Calculated properties

Within r²SCAN, Na3Al(HPO4)(PO4)(OH) in C2/m is found to have a formation enthalpy of -2.36 eV atom⁻¹.
Within r²SCAN + spin-orbit coupling, Rb₃RhO₃ in Cmcm is found to have a hole-band spin splitting of 0.00 meV, a VB spin-splitting coefficient α of 0.00 eV Å, a spin-splitting energy ΔE (CB) of 0.00 meV and a conduction-band spin-splitting constant α of 0.00 eV Å.
Within r²SCAN, KYTiO₄ in Pbcm is found to have a K 3p electron count per atom (filled states) of 6.0, a mean energy of the filled potassium 3p states measured from the valence band edge of -11.83 eV, an Y 4d electron count per atom (filled states) of 1.2, a mean energy of the filled yttrium 4d states measured from the valence band edge of -2.16 eV, a Ti 3d electron count per atom (filled states) of 2.0 and a mean energy of the filled titanium 3d states measured from the valence band edge of -2.89 eV.
C₆H₁₄N₂O₉ in C2/c was studied in r²SCAN+rVV10 shifted to the HSE06 gap, where its RI at 589 nm (almost normal to the bc plane) equals 1.43, its b-axis refractive index at 589 nm equals 1.56 and its principal refractive index at 589 nm (axis inclined 5° to c) equals 1.67.
Within r²SCAN, Gd3Mg3CuIn2 in P-62m is found to have an EFG Vzz (In) of -10.2 ×10²¹ V/m², an EFG asymmetry parameter η at the In site of 0.10, an unsigned quadrupole coupling constant (QCC) of In of 190 MHz and a highest ν_NQR(In) of 31.7 MHz.
Within r²SCAN, Sc₃MgN in C2/m is found to have a shortest Sc–N distance of 2.14 Å and a shortest Sc–Mg distance of 3.14 Å.
CaPdCuZn in R3m was studied in r²SCAN, where its EFG Vzz (Ca) equals -3.17 ×10²¹ V/m², its EFG asymmetry parameter η at the Ca site equals 0.00, its unsigned quadrupole coupling constant (QCC) of Ca equals 3.13 MHz, its highest ν_NQR(Ca) equals 0.670 MHz, its EFG Vzz (Pd) equals 8.24 ×10²¹ V/m² and its EFG asymmetry parameter η at the Pd site equals 0.00.
CsRbTiBr₆ in P312 was studied in r²SCAN+rVV10 shifted to the HSE06 gap, where its long-wavelength limit of the optical refractive index n∞ equals 1.84, its high-frequency dielectric constant ε∞ equals 3.39, its RI at 589 nm equals 1.98, its long-wavelength birefringence equals 0.024, its Δn(589 nm) equals 0.067 and its Abbe's number equals 6.1.